| crystal | symmetry | system | method | remark | result |
|---|---|---|---|---|---|
| Ba2MnZn2As2O2 | I4/mmm | +1% biaxial strain in the (001) plane | PET-OMat-S (machine-learned potential) | - | mean atomic volume 20 Å³ per atom |
| Al4B2N4AsP | Cm | - | TASK | - | average electron effective mass 0.32 mₑ |
| TiPtS2Se2 | P3m1 | - | r2SCAN+D3(BJ) | - | lowest optical phonon frequency at Γ (imaginary shown as negative) 30.39 cm^-1 |
| rhombohedral ordered Hg0.25Mg0.75S0.5Te0.5 | R3m | - | r2SCAN+rVV10 | - | hole effective mass mh* harmonically averaged over directions 0.266 mₑ |
| tetragonal Ag2MgS4Sb | I-42m | - | r2SCAN | - | heat of formation -0.5 eV/atom |
| orthorhombic CuC2N3 (copper(I) dicyanamide) | Cmcm | +2% biaxial strain in the (010) plane, other dimensions held | rVV10 | doubtful: it relaxed to a cell whose proportions differ from the given one's by over 8% | energy difference ΔE with respect to the unstrained lattice 2.007 meV/atom; mean in-plane normal stress in the tension-positive convention 1.462 GPa |
| orthorhombic Al9Mo2Ti | Fmmm | - | PBEsol | - | heat of formation -0.3 eV/atom |
| trigonal BeTe2Zn | P3m1 | - | optPBE-vdW | without LO-TO splitting | maximum zone-center phonon frequency (no LO-TO splitting) 438 cm^-1 |